RPBE predicts that Re diffusion in bulk bcc W (remark: the same calculation in r2SCAN missed its lab check) has a relative energy of substitutional Re, referenced to the most stable Re state there of 0.00 eV and a substitutional rhenium–tungsten vacancy pair energy relative to the most stable rhenium state there of 2.97 eV.